DFT results

* Pb<sub>2</sub>FeVO<sub>6</sub> [#107]: r2SCAN+U mean atomic volume 13.2 A^3/atom
* KIrAs [#129]: r2SCAN+rVV10 mean atomic volume 27.9 A^3/atom